1. gaseous Co(CO)2(NO)(thf), name: dicarbonyl(nitrosyl)(tetrahydrofuran)cobalt: G0W0@ωB97X-D3(BJ)//ωB97X-D3(BJ) (remark: not checked against measurements; spin-contaminated) vertical ionization energy from occupied level 25 (counted from the HOMO, degenerate levels as one) 16.4 eV, vertical ionization energy from occupied level 26 (counted from the HOMO, degenerate levels as one) 17.7 eV, vertical ionization energy from occupied level 27 (counted from the HOMO, degenerate levels as one) 17.8 eV, vertical ionization energy from occupied level 28 (counted from the HOMO, degenerate levels as one) 18.8 eV, vertical ionization energy from occupied level 29 (counted from the HOMO, degenerate levels as one) 19.0 eV, vertical ionization energy from occupied level 30 (counted from the HOMO, degenerate levels as one) 19.9 eV
2. gaseous Ni(MeCp), name: (methylcyclopentadienyl)nickel: G0W0@ωB97X-D3(BJ)//ωB97X-D3(BJ) (remark: not checked against measurements) vertical ionization energy from occupied level 25 (counted from the HOMO, degenerate levels as one) 20.9 eV, vertical ionization energy from occupied level 26 (counted from the HOMO, degenerate levels as one) 21.9 eV, vertical ionization energy from occupied level 27 (counted from the HOMO, degenerate levels as one) 23.5 eV, vertical ionization energy from occupied level 28 (counted from the HOMO, degenerate levels as one) 26.4 eV
3. gaseous Ti(C5Me5)(OMe)3, name: trimethoxo(pentamethylcyclopentadienyl)titanium: G0W0@ωB97X-D3(BJ)//ωB97X-D3(BJ) (remark: not checked against measurements) vertical ionization energy from occupied level 25 (counted from the HOMO, degenerate levels as one) 22.8 eV, vertical ionization energy from occupied level 26 (counted from the HOMO, degenerate levels as one) 24.3 eV, vertical ionization energy from occupied level 27 (counted from the HOMO, degenerate levels as one) 26.9 eV, vertical ionization energy from occupied level 28 (counted from the HOMO, degenerate levels as one) 29.2 eV, vertical ionization energy from occupied level 29 (counted from the HOMO, degenerate levels as one) 29.7 eV
4. gaseous NiH(acac), name: (acetylacetonato)hydridonickel: G0W0@ωB97X-D3(BJ)//ωB97X-D3(BJ) (remark: not checked against measurements) vertical ionization energy from occupied level 25 (counted from the HOMO, degenerate levels as one) 14.9 eV, vertical ionization energy from occupied level 26 (counted from the HOMO, degenerate levels as one) 15.2 eV, vertical ionization energy from occupied level 27 (counted from the HOMO, degenerate levels as one) 15.2 eV, vertical ionization energy from occupied level 28 (counted from the HOMO, degenerate levels as one) 15.5 eV, vertical ionization energy from occupied level 29 (counted from the HOMO, degenerate levels as one) 15.5 eV, vertical ionization energy from occupied level 30 (counted from the HOMO, degenerate levels as one) 16.5 eV
5. gaseous Co(CO)2(NO)(PMe3), name: dicarbonyl(nitrosyl)(trimethylphosphine)cobalt: G0W0@ωB97X-D3(BJ)//ωB97X-D3(BJ) (remark: not checked against measurements; spin-contaminated) vertical ionization energy from occupied level 25 (counted from the HOMO, degenerate levels as one) 15.9 eV, vertical ionization energy from occupied level 26 (counted from the HOMO, degenerate levels as one) 16.2 eV, vertical ionization energy from occupied level 27 (counted from the HOMO, degenerate levels as one) 16.6 eV, vertical ionization energy from occupied level 28 (counted from the HOMO, degenerate levels as one) 18.3 eV, vertical ionization energy from occupied level 29 (counted from the HOMO, degenerate levels as one) 18.6 eV, vertical ionization energy from occupied level 30 (counted from the HOMO, degenerate levels as one) 18.8 eV